First-principles data

Task: estimate the r2SCAN+rVV10 result for the strontium bismuth oxide SrBi2O4 in I4/mmm.
Answer: bulk modulus K 51 GPa

Q: What does DFT (r2SCAN) give for Mo8Si15As in P4mm?
A: The bulk modulus K is 214 GPa.

Task: estimate the DFT (r2SCAN) result for Sr3SbI3 in I4132.
Answer: bulk modulus K 16 GPa

Task: estimate the r2SCAN+U result for FeCrO(PO4) in Pnma.
Answer: bulk modulus K 156 GPa

Q: What does DFT (r2SCAN) give for the calcium magnesium oxide Ca3MgO4 in Pm-3m?
A: The bulk modulus K is 125 GPa.

Task: estimate the DFT (r2SCAN) result for KSc8Ta8C12Br8 in P-3m1.
Answer: bulk modulus K 66 GPa

Task: estimate the DFT (r2SCAN) result for ordered PdIn0.5Al0.5 in P4/mmm.
Answer: bulk modulus K 146 GPa

Task: estimate the DFT (r2SCAN) result for FeSn2 in I4/mcm.
Answer: bulk modulus K 82 GPa

Q: What does DFT (r2SCAN) give for the yttrium manganese rhodium boride Y2MnRh5B2 in P4/mbm?
A: The bulk modulus K is 173 GPa.

Q: What does DFT (r2SCAN) give for Ni7Ir3 in C2/m?
A: The bulk modulus K is 247 GPa.

Task: estimate the DFT (r2SCAN) result for La2Sc2SnGeO in C2/m.
Answer: bulk modulus K 77 GPa

Task: estimate the DFT (r2SCAN) result for the nickel palladium silicide NiPd3Si4 in P21/m.
Answer: bulk modulus K 168 GPa

Q: What does r2SCAN+rVV10 give for Zn(NH2)F in P212121?
A: The bulk modulus K is 35 GPa.

Q: What does r2SCAN+rVV10 give for Ac16Ga8AsN23 in P2?
A: The bulk modulus K is 116 GPa.

Q: What does DFT (r2SCAN) give for Ba2CuO(PO4) in Pbcm?
A: The bulk modulus K is 67 GPa.

Task: estimate the r2SCAN+rVV10 result for NaSr2Hf4Zn12 intermetallic in R3m.
Answer: bulk modulus K 47 GPa

Task: estimate the r2SCAN+U result for MgNi7Si4O16 in R-3m.
Answer: bulk modulus K 220 GPa

Task: estimate the DFT (r2SCAN) result for the iridium oxide Ir8O in R-3m.
Answer: bulk modulus K 286 GPa

Task: estimate the DFT (r2SCAN) result for the scandium cobalt germanide Sc2CoGe6 in Cmce.
Answer: bulk modulus K 105 GPa

Task: estimate the r2SCAN+rVV10 result for Ge3SeS2 in Pnma.
Answer: bulk modulus K 30 GPa

Task: estimate the DFT (r2SCAN) result for ordered Hf0.25Ti0.75C in R-3m.
Answer: bulk modulus K 255 GPa

Q: What does DFT (r2SCAN) give for the sodium barium cobalt nitride NaBa2CoN3 in P21/m?
A: The bulk modulus K is 34 GPa.

Q: What does DFT (r2SCAN) give for CoNi3 intermetallic in R-3m?
A: The bulk modulus K is 219 GPa.

Q: What does r2SCAN+U+rVV10 give for Ni2GeMoRe2O14 in P-31c?
A: The bulk modulus K is 64 GPa.